Calculated properties

Sc6Pt5Ag (Immm, no. 71), (100) face / r2SCAN / E_surf: 1.2 J/m²
PdIn32As7P24 (Cm, no. 8), (100) face / r2SCAN+rVV10 / E_surf: 0.8 J/m²
ordered Cd0.5Zn0.5SiAs2 (I-4, no. 82), (102) face / r2SCAN+rVV10 / E_surf: 0.8 J/m²
ordered Hf2.5Zr0.5C2 (C2/m, no. 12), (201) face / r2SCAN (remark: perhaps lowered by a distortion) / E_surf: 2.4 J/m²
Zn15NbO16 (Cm, no. 8), (041) face / r2SCAN / E_surf: 0.8 J/m²
Sc4TeS2 (Cmcm), (001) surface / r2SCAN / E_surf: 0.9 J/m²
BaTl8 (I4/mmm, no. 139), (11-2) face / r2SCAN+rVV10 / E_surf: 0.6 J/m²
Zn16Si16Sb31As (C2), (111) surface / r2SCAN (remark: may be polar) / E_surf: 0.7 J/m²
HfSnO4 (Cmmm), (010) surface / r2SCAN / E_surf: 1.4 J/m²
CdAlBiTe (R3m, no. 160), (10-14) face / r2SCAN / E_surf: 0.5 J/m²
purple gold (AuAl2), (331) face / r2SCAN / E_surf: 1.3 J/m²
Hf2InGa2 (P4/mbm, no. 127), (301) face / r2SCAN / E_surf: 1.4 J/m²
B2 LuAu, (211) face / r2SCAN / E_surf: 1.2 J/m²
Nb36RhSi23 (Pmm2, no. 25), (111) face / r2SCAN / E_surf: 2.4 J/m²
Mg2Zn11 (Pm-3, no. 200), (201) face / r2SCAN / E_surf: 1.0 J/m²
Tc5Si3 (I4/mcm, no. 140), (211) face / PBEsol / E_surf: 2.5 J/m²
ordered Mg0.5Zn0.5 (Pmma, no. 51), (111) face / r2SCAN / E_surf: 0.8 J/m²
ZrMoN2 (Pnma, no. 62), (103) face / r2SCAN / E_surf: 2.0 J/m²
SrSc2O4 (Cmcm), (131) surface / r2SCAN / E_surf: 1.1 J/m²
Y2Se (Cmcm, no. 63), (011) face / r2SCAN+rVV10 / E_surf: 1.1 J/m²
NiBeP (Pnma, no. 62), (011) face, spin-restricted / r2SCAN / E_surf: 0.9 J/m²
BaAgScTe3 (Cmcm, no. 63), (010) face / r2SCAN / E_surf: 0.5 J/m²
TlNdSe2 (R-3m, no. 166), (0001) face / r2SCAN (remark: may be polar) / E_surf: 0.7 J/m²
Ti3Mn2Rh (P4/mmm, no. 123), (201) face / r2SCAN / E_surf: 2.1 J/m²
Cd2OTe (I-42d, no. 122), (101) face / r2SCAN / E_surf: 0.4 J/m²
CsAgSe4 (P212121, no. 19), (013) face / r2SCAN+rVV10 / E_surf: 0.3 J/m²
Cu11Sb3 (Amm2, no. 38), (051) face / r2SCAN / E_surf: 0.8 J/m²
BaMg2Ga2N4 (Cm, no. 8), (20-1) face / r2SCAN (remark: may be polar) / E_surf: 1.2 J/m²
CsCl-type TiOs, (110) face / r2SCAN / E_surf: 3.2 J/m²
ZnC4H2O4·2H2O (Cc, no. 9), (010) face / r2SCAN+rVV10 / E_surf: 0.3 J/m²
AgZn3InS5 (P21, no. 4), (102) face / r2SCAN / E_surf: 0.4 J/m²
tetragonal zirconium trialuminide, (001) face / r2SCAN / E_surf: 1.7 J/m²